First-principles data

Within r²SCAN, the (101) surface of Nb2MoGa2 (space group P4/mbm, No. 127) (film thickness 6.2 Å) is found to have a nearest-neighbor distance averaged over all atoms of 2.572 Å, a geometric slab thickness excluding atomic radii of 5.229 Å and a smallest interatomic separation of 2.508 Å.